Simulation summary

| formula | space group | theory | density [g/cm^3] | ΔE vs. competing phases [meV/atom] | cohesion energy [eV per atom] | electronic density of states at the Fermi level N(EF) [per eV per atom] |
|---|---|---|---|---|---|---|
| BaBi2Cu2 | #139 | r²SCAN+rVV10 | 8.74 | 146 | 3.46 | 0.40 |